Simulation summary

| compound | functional | remark | result |
|---|---|---|---|
| Ag diffusion along the symmetric tilt grain boundary of hcp Ru with boundary plane (11-21) and tilt axis [1-100] | RPBE | the same calculation in r2SCAN missed its lab check | activation energy including any defect formation (along [1-100]) 2.99 eV; activation energy including any defect formation (along [11-2-6]) 3.02 eV; activation energy in the easiest direction minus the bulk's -1.45 eV; activation energy in the easiest direction minus the bulk's, plus the segregation energy -1.91 eV |
| zirconium migration along a Σ5 [001](310) symmetric tilt grain boundary of bcc-Mo | RPBE | the same calculation in r2SCAN missed its lab check; may depend on the cell's width | activation energy including any defect formation (along [001]) 2.82 eV; activation energy in the easiest direction minus the bulk's -1.07 eV; activation energy in the easiest direction minus the bulk's, plus the segregation energy -1.50 eV |
| silicon diffusion along the Σ5 (310)[001] symmetric tilt grain boundary in fcc iridium | RPBE | the same calculation in r2SCAN missed its lab check | activation energy including any defect formation (along [001]) 1.81 eV; activation energy including any defect formation (along [1-30]) 1.99 eV; activation energy in the easiest direction minus the bulk's -1.18 eV; activation energy in the easiest direction minus the bulk's, plus the segregation energy -2.07 eV |